Simulation summary

With r2SCAN+rVV10, we obtain for a free-standing (100) film of 6 cation layers cut from monoclinic (P21/c) ZrO2 (with 1 × (3 O replaced by 2 N) on each face per 28 Å² cell) (remark: not checked against measurements) a surface stress σ_s parallel to the 5.23 Å side of the cell (+ tensile, − compressive) of -3.13 N/m, a tension-positive surface stress at right angles to the cell's 5.23 Å side of -2.69 N/m and a surface shear stress magnitude along the 5.23 Å cell vector of 2.66 N/m.